| crystal | space group | system | functional | remark | result |
|---|---|---|---|---|---|
| the aqueous cleavage of the Si-H bond of Si-H at a corner of a ten-atom cage cut from silicon and capped with H, as on a (111) face (a cluster model of silicon) by HF2⁻ with NH4⁺ | - | 3 further explicit waters, etchant at 1 mol/L, its parts already together, direct path with no adduct | r2SCAN-D4/SMD//B3LYP-D4 | this method missed its lab check | largest free energy barrier at 25 °C measured from the reactants or any preceding minimum 108.0 kJ mol⁻¹; decadic logarithm of the Eyring–Polanyi rate per bond in s⁻¹ at 25 °C with the pre-formed etchant complex at 1 mol dm⁻³ -6.1 |
| GaAlSb₂ | P4̄m2 | chromium incorporated on the aluminum sublattice, alloy with ordered site occupancies | r2SCAN+rVV10 | - | Q_Bader(Cr), q = 0 0.78 e; Q_Bader(Cr), q = -1 0.72 e; Q_Bader(Cr), q = -2 0.60 e |
| Ni(111) carrying one adatom | - | reaction Ni(CH3COO)* + CH3COOH(g) → Ni(CH3COO)2* + 0.5 H2(g) at the added Ni atom (originally bonded to 3 Ni), A = 1.30 nm² per surface cell | rev-vdW-DF2//r2SCAN+rVV10 | not checked against measurements | ΔE_uptake of the ligand -0.74 eV |
| HZO | Pc | yttrium incorporated on the hafnium sublattice, polar orthorhombic phase, Hf and Zr in alternate (001) planes, charge +1, spin 1, about C1 symmetry, nucleus: Zr with 7 O at 2.06 to 2.24 Å, 4.21 Å from the atom with the most spin | r2SCAN on HSE06 geometries | a lower, rearranged state exists; the defect's images may have set the spin's place; the isotropic part lacks core polarization; in a test radical the isotropic part was over 25% off the all-electron value | anisotropic component (A∥ − A_iso)/2 of the ⁹¹Zr hyperfine tensor -0.24 MHz |
| amorphous In-Ga oxide (In:Ga = 1:2) | - | O atom (bonded to 1 In and 3 Ga; 3.56 Å from the defect) at an O vacancy holding one H (charge -1; as H on metal; the missing O was bonded to 3 In and 1 Ga; nearest metals Ga at 1.8 Å, In at 2.2 Å, In at 2.4 Å, In at 2.7 Å and Ga at 2.8 Å) | DFT-r2SCAN | not checked against measurements; a learned potential made the glass; metals trap two of the electrons, and in HSE06 such forms are almost never as stable as charge +1; includes a lasting rearrangement of the glass; without the cell's charged background, about 0.2 eV higher per unit of positive charge; with the core hole its sign may differ | initial-state O 1s core-level binding energy shift relative to the O average in the defect-free film 0.20 eV; initial-state oxygen 1s core-electron binding energy minus that of the same atom without the defect 0.09 eV |
| Al(CH2CHCH2)Cl2 adsorbed on Al-terminated NiAl(100) | - | - | detailed balance with unit sticking on optB88-vdW//rev-vdW-DF2 | the same calculation in rev-vdW-DF2 missed its lab check on binding energies | log₁₀ of the desorption rate coefficient in s⁻¹ at 200 °C -15.5; log₁₀ of the desorption rate coefficient in s⁻¹ at 300 °C -9.4; log₁₀ of the desorption rate coefficient in s⁻¹ at 400 °C -5.1 |
| aqueous cleavage of the Si-O bond of Si(CH3)(OH)2-OSiH3 (a cluster model of a low-k organosilicate) by H2O2 (keeping its O-O bond) | - | associative pathway, 3 additional explicit waters, etchant concentration 1 mol/L | ωB97M-V/SMD//B3LYP-D4 | this method missed its lab check | largest free energy barrier at 25 °C measured from the reactants or any preceding minimum 101.7 kJ mol⁻¹; log10 of the pseudo-first-order Eyring rate constant per bond in s⁻¹ at 25 °C and 1 mol/L etchant -5.0; log_10 of the second-order transition-state theory rate constant per bond in M⁻¹ s⁻¹ (25 °C, dilute limit) -5.0 |
| clean (0001) surface of cobalt | - | Cl atom (in Cl4W; bonded to W) of the adsorbed product of the step WCl5 → WCl4* + Cl*, coverage 1.19 × 10¹⁴ cm⁻² | PBEsol ΔSCF on r2SCAN+rVV10 geometries | not checked against measurements; the program warned about the relaxation's electronic state; the product may have lower forms | Cl 2p3/2 binding energy shift relative to Cl bonded to H in gas-phase HCl (work function of the adsorbate-free surface added) -3.99 eV |
| InGaZnO₄ (amorphous, 6.9 surface OH per nm²) | - | N atom (in C8H19N2OW; bonded to C and W) of the adsorbed product of the step O-W(NtBu)2(NMe2)* + H2O → O-W(NtBu)2(OH)* + HNMe2 (earlier: W(NtBu)2(NMe2)2 binds at O-H and loses NMe2 as HNMe2), coverage 0.86 × 10¹⁴ cm⁻² | PBEsol ΔSCF on r2SCAN+rVV10 geometries | not checked against measurements; one small patch, and a learned potential made the glass; the surface is metastable, as it has a lower form; the product may have lower forms | core-level N 1s binding-energy shift (relative to N bonded to C and W in gaseous W(NtBu)2(NMe2)2) 0.21 eV |
| product complex of the gas-phase protolysis Hf(N(CH3)2)3Cp + HCOOH → Hf(N(CH3)2)3(HCOO) + CpH | - | 2S+1 = 1 | ωB97X-D3(BJ) | - | H–C distance (bond formed in the reaction) 1.10 Å; bond order (Mayer) of the H–C bond formed on going from reactants to products 0.91 |
| AuAl2 | Fm-3m | - | PBEsol + non-self-consistent spin-orbit coupling on rescaled r2SCAN geometries | not checked against measurements | ballistic conductance per cross-sectional area of the bulk crystal for [101̄] transport at 300 K 0.666 ×10¹⁵ S/m² |
| monolayer of MoS2, then modified (S replaced by O: 2.9 per nm²) | - | recoil ejection of MoO from the surface, kick along the outward normal to the group MoO as a whole with ligands that it shared with its neighbours, which has 4 Mo-S, 1 Mo-O and 2 O-Mo bonds to the surface and whose Mo lies 1.66 Å below the highest atom, 1.40 nm² cell at 0 K, one trajectory after a recoil of 19.29 eV, the departing fragment being the kicked atoms with any ligands that hung on them, less any that have broken away | r2SCAN molecular dynamics | - | drag-back force on the escaping fragment at 95.3 fs 5.34 eV/Å; drag-back force on the escaping fragment at 118.99 fs 0.42 eV/Å; drag-back force on the escaping fragment at 144.76 fs 2.68 eV/Å; drag-back force on the escaping fragment at 183.36 fs -0.85 eV/Å; drag-back force on the escaping fragment at 220.67 fs 0.61 eV/Å |
| amorphous HfO₂ bearing 6.7 fluorine atoms per square nanometer | - | Si atom (in Cl5Si2; bonded to 3 Cl and Si) of reacted Si2Cl6 (split into Cl5FSi2 (with F from the slab, on Hf) and Cl (on Hf)), coverage 0.84 × 10¹⁴ cm⁻² | r2SCAN ΔSCF on r2SCAN+rVV10 geometries | not checked against measurements; one small patch, and a learned potential made the glass; the surface is metastable, as it has a lower form; other products may be lower | Si 2p3/2 XPS chemical shift referenced to the Si atom bonded to Si and 3 Cl in the free Si₂Cl₆ molecule -0.10 eV; initial-state Si 2p3/2 CLS vs. Si with 3 Cl and one Si as nearest neighbors in Si₂Cl₆ vapor 0.69 eV; core-hole screening contribution to the Si 2p3/2 binding energy shift with respect to Si bound to 3 Cl and another Si in gaseous Si₂Cl₆ -0.79 eV |
| Hf diffusion along the coincidence interface of Cu(111) with N-terminated TiN(111) | - | matched at 4:3 surface cells, rotated by 30°, TiN strained by -2.4% and -2.4% | RPBE | the same calculation in r2SCAN missed its lab check; an idealized interface | Em of the Hf–vacancy complex on Cu sites, ∥ [1̄01] 3.58 eV; Em of the Hf–vacancy complex on Cu sites, ∥ [12̄1] 3.58 eV |
| step-and-terrace 4H-SiC(0001̄) surface, H-covered, with a step height of one bilayer | - | reaction H(g) + H* → H2(g) (abstraction by a radical) at a surface Si atom at a step's edge, lateral cell area of 2.62 nm² | RPBE//r2SCAN+rVV10 | r2SCAN+rVV10 missed its lab check on barriers; no saddle was found | overall reaction barrier, maximum energy rise from any state to a subsequent state, including product desorption 0.00 eV |
| rhombohedral BaTiO3 | R3m | interstitial Zn | DFT-r2SCAN | - | shortest Zn–O bond length, q = +2 1.96 Å; shortest Zn–O bond length, q = +1 1.96 Å |